## aqueous [In(H2PO4)(H2O)5]²⁺, octahedral, singlet, ligand bound by 1 phosphoryl O, protonated at phosphoryl O ×2; ligand, in any protonation state: phosphate
ωB97M-V/SMD//B3LYP-D4 with no outer waters results
Wiberg bond order from In to the ligand's phosphoryl O: 0.42
lowest In–H2O bond order (Wiberg): 0.31
largest In–water Wiberg bond order: 0.33

## bare Cu(111), ordered monolayer of the sulfonic acid C18H38O3S (R-SO3H → RSO3* + ½ H2, R = octadecyl)
BEEF-vdW on rev-vdW-DF2 geometries results
remark: this kind of calculation missed its lab check
coverage Γ of lowest E per molecule (tested at 3.64, 4.55 and 5.21): 4.55 molecules/nm²